Q: What does LDA give for monoclinic Sc2InAl3Mg3O12 (space group Cm, no. 8) (remark: doubtful: it includes the strain energy of another functional's geometry)?
A: The mixing energy relative to InAlMgO4 and ScAlMgO4 in the R3m structure is 12.93 meV per atom.